Calculated properties

Within r2SCAN+rVV10, Pb4Br4ICl3 [Cm, no. 8] is found to have a highest zone-centre vibration of the computed cell of 163.9 cm⁻¹.
Fr2NaGaF6 [Fm-3m] was studied in PBEsol, where its formation energy equals -2.8 eV/atom.
InMoO4F [C2/m, no. 12] (under uniaxial strain of -3% in the [001] direction) was studied in PBEsol, where its lowest optical phonon at the zone centre (negative if imaginary) equals 22.94 cm⁻¹, its mean electronic relative permittivity equals 3.067 and its long-wavelength refractive index (mean over directions) equals 1.751.
Within rVV10, InGaSe3 [P21/m, no. 11] is found to have a calculated band gap of 0.3 eV.
Within vdW-DF, Na2Mg2SbBi [P4mm, no. 99] is found to have a volume of 30 Å³/atom.
Within PBEsol, Sr2AsCl [R-3m, no. 166] is found to have an elastic constant C13 of 19.26 GPa, an elastic constant C33 of 39.21 GPa, an elastic constant C44 of 18.88 GPa, a Poisson's ratio (Hill average) of 0.247, a longitudinal speed of sound in a polycrystal of 3.776 km/s and a transverse speed of sound in a polycrystal of 2.189 km/s.
Within HSEsol, TaNbCu3Al3 [P4mm, no. 99] (biaxial ε_∥ = -3%, (001) plane) is found to have a density of states within about 0.2 eV of the Fermi level of 0.315 states/eV per atom, an energy relative to the unstrained cell of 21.83 meV/atom and a mean in-plane stress, positive in tension of -8.382 GPa.
Hf2Co3Al [Cmmm, no. 65] was studied in OFR2 (remark: doubtful: it includes the strain energy of another functional's geometry), where its formation energy equals -0.5 eV/atom.
Within r²SCAN, SnGe [P3m1] is found to have a calculated band gap of 0.0 eV.
Cu3AsSeS3 [R3m, no. 160] was studied in PBEsol, where its bulk modulus equals 81 GPa.
Within MACE-MPA-0 (machine-learned potential), TaNiSi [F-43m, no. 216] is found to have a longitudinal speed of sound in a polycrystal of 5.869 km/s, a transverse speed of sound in a polycrystal of 2.869 km/s and an elastic Debye temperature of 389.9 K.
Within LDA, In3GaAlP5 [Cm] is found to have a mean electron effective mass of 0.09 m_e.
Within HSE06, scandium(III) telluride [P21/m, no. 11] is found to have a calculated band gap of 1.0 eV.
Within PBEsol, ScTlGeBr6 [P312, no. 149] (using the ScTlGeCl6 cell parameters) is found to have a mean electronic relative permittivity of 5.535 and a long-wavelength refractive index (mean over directions) of 2.353.
TiIrPtAu [Pmmm, no. 47] was studied in PET-OMat-S (machine-learned potential), where its bulk modulus equals 218 GPa.
Within revTPSS, IrSi2 [Fm-3m, no. 225] is found to have a formation energy of -0.5 eV/atom.
zinc blende aluminum nitride was studied in HSE06, where its calculated band gap equals 4.6 eV. Measurements on it find a band gap of 5.34 eV (zinc blende, indirect).
Within PBEsol, B2 TiCo [Pm-3m] (+4.5% shear strain between [001] and [110]) is found to have a calculated band gap of 0.0 eV. In the lab, unstrained TiCo (Pm-3m) shows a band gap of 0 eV (a metal, no gap).
Cd2ZnSe2Te [I-4m2, no. 119] was studied in r²SCAN, where its mean electron effective mass equals 0.10 m_e.
Within LDA, Mn4Fe2AlPb [I4/mmm] (remark: doubtful: it relaxed to a cell whose proportions differ from the given one's by over 8%) is found to have a volume of 12 Å³/atom.
Within PET-OMAD-S (machine-learned potential), Hg2Zn4S3Se3 [P3m1, no. 156] (under uniaxial strain of -2% in the [0001] direction) is found to have a volume of 23 Å³/atom.
CaLaNO [R3m] was studied in r²SCAN, where its formation energy equals -2.3 eV/atom.
AgLaPt [P4/nmm, no. 129] (using the MgLaPt cell parameters) was studied in MS-PBEl, where its density of states within about 0.2 eV of the Fermi level equals 0.459 states/eV per atom.
Sr3GeO5 [P-43m, no. 215] was studied in r²SCAN, where its calculated band gap equals 2.9 eV.